According to RPBE on r2SCAN geometries, Ge solute in ZrSi2 (space group Cmcm, no. 63) (chemical potentials bounded by the elemental phases or spontaneous vacancy formation, competing compounds not considered) (remark: not checked against measurements) has an equilibrium Ea for interstitial diffusion from the ground-state site, Zr-rich of 5.18 eV and an equilibrium Ea for interstitial diffusion from the ground-state site, Si-rich of 4.35 eV. According to RPBE on r2SCAN geometries, Na solute in RuSi (space group Pm-3m, no. 221) (chemical potentials bounded by the elemental phases or spontaneous vacancy formation, competing compounds not considered) (remark: not checked against measurements) has an equilibrium Ea for interstitial diffusion from the ground-state site, Ru-rich of 9.02 eV and an equilibrium Ea for interstitial diffusion from the ground-state site, Si-rich of 8.55 eV.